Simulation summary

Task: estimate the DFT-PBEsol result for Y_Ba in sodium barium ruthenium oxide NaBa₃RuO₆ [No. 167] (1 out of 12) (remark: not the ground state).
Answer: energy of substitution -1.3 eV

Q: What does vdW-DF2 give for the (110) surface plane of Ti-Ta-Fe-Co compound TiTaFeCo [No. 216] (4.2 Å slab)?
A: The N(E) within ~0.2 eV of E_F is 1.006 states/eV per atom, the spin polarisation of the electronic states near the Fermi level is -0.91 % and the maximum site-projected spin moment is 0.226 μ_B.

Task: estimate the rev-vdW-DF2 result for the niobium tungsten sulfide NbW₄S₁₀ [No. 8] (remark: doubtful: it includes the strain energy of another functional's geometry).
Answer: formation energy -1.1 eV/atom

Task: estimate the HISS result for HfTiAuCu [P4mm].
Answer: N(E) within ~0.4 eV of E_F 0.395 states/eV per atom

Task: estimate the PET-OMat-S (machine-learned potential) result for the cesium rubidium bromide CsRb₄Br₅ [No. 139].
Answer: mean atomic volume 45 Å3/atom

Task: estimate the DFT (r2SCAN) result for the (010) surface of InAlPAs [Cm] (4.1 Å film).
Answer: ionization potential (IP) 5.8 eV

Task: estimate the PET-MAD-S 1.6 (machine-learned potential) result for neutral V_Al in Hf-Rh-Al compound Hf₂RhAl₃ [No. 166] (24-site supercell, all Δμ = 0 relative to the elemental phases).
Answer: formation energy E_f 2.7 eV

Q: What does vdW-DF-C09 give for neutral V_Mo in NbMoS₂Se₂ [No. 187] (24-site supercell, all Δμ = 0 relative to the elemental phases) (remark: doubtful: it includes the strain energy of another functional's geometry)?
A: The formation energy E_f is 4.9 eV.

Q: What does DFT-PBEsol give for Au4In3Sn3 [P3m1]?
A: The N(E) within ~0.4 eV of E_F is 0.332 states/eV per atom.

Task: estimate the hybrid DFT (HSE06) result for a neutral vanadium-on-Mn antisite in V-Mn-Ru compound V₆MnRu [No. 38] (32-site supercell, all Δμ = 0 relative to the elemental phases) (remark: doubtful: it includes the strain energy of another functional's geometry).
Answer: formation energy E_f -1.3 eV

Task: estimate the vdW-DF3-opt1 result for Sb_Sn (site 1 of 3) in Pb₄Sn₃S₅Se₂ [No. 8] (1 out of 9).
Answer: calculated E_gap (HOMO-LUMO) 0.000 eV

Q: What does BEEF-vdW give for a nanosheet of zinc bismuth fluoride ZnBi₂F₁₂?
A: The calculated max. energy gap near E_F is 4.539 eV and the calculated E_gap (HOMO-LUMO) is 2.512 eV.

Task: estimate the MACE-MPA-0 (machine-learned potential) result for Fe_Rh in Ti-Ir-Rh compound TiIr₆Rh [No. 225] (1 out of 4).
Answer: energy of substitution 0.1 eV

Q: What does DFT (r2SCAN) give for a nanosheet of arsenic dioxide (AsO₂)?
A: The CBM depth below vacuum is 4.8 eV.

Q: What does hybrid DFT (HSE06) give for K₂NaCoN₆O₁₂ [No. 202]?
A: The unit cell dimension a is 10.33 Å.

Q: What does DFT (r2SCAN) give for α-PbO2 [Pbcn]?
A: The bulk modulus K is 125 GPa.
In experiments on PbO2 (Pbcn), the bulk modulus is 141 GPa (II).

Q: What does DFT (r2SCAN) give for neutral V_Sn (site 1 of 2) in Ca-Sn-Bi compound CaSn₂Bi₂ [No. 63] (simulation box of 30 atoms)?
A: The N(E) within ~0.4 eV of E_F is 0.454 states/eV per atom.

Task: estimate the hybrid DFT (HSE06) result for the (100) surface plane of TlHBr₂ [No. 140] (3.7 Å slab).
Answer: surface energy γ 0.1 J/m2

Task: estimate the hybrid DFT (HSE06) result for Hf₄Te₃Se [No. 5].
Answer: calculated energy gap 0.0 eV

Task: estimate the BEEF-vdW result for the (110) surface of Sr3Mg2Al4 [C2/m] (8.8 Å film) (remark: doubtful: it includes the strain energy of another functional's geometry).
Answer: surface energy γ 0.6 J/m2

Q: What does rev-vdW-DF2 give for Sn₄S₄Te₃Se [No. 6]?
A: The spectral reflectance at 589 nm is 37.01 %, the n(589 nm) is 3.253, the extinction coefficient k at 589 nm is 1.603, the n(193 nm) is 1.246 and the extinction coefficient k at 193 nm is 2.203.

Q: What does WC give for the (100) surface plane of AgIn₂AsSe₂ [No. 119] (10.7 Å slab) (remark: doubtful: it includes the strain energy of another functional's geometry)?
A: The surface energy γ is 0.4 J/m2.

Q: What does DFT (LDA) give for the (100) surface plane of cobalt silicide Co₃Si [No. 59] (5.9 Å slab)?
A: The magnetic moment is 0.9 μB/atom.

Task: estimate the DFT-PBEsol result for a (100) film of Mn4GaAl (about 8 Å thick ({110} on the underlying tetragonal axes), with In for the outermost Al) (remark: doubtful).
Answer: ⟨d_NN⟩ 2.339 Å, out-of-plane distance between the outermost atoms 7.066 Å and distance from a substituent to the closest unsubstituted atom of the slab 2.767 Å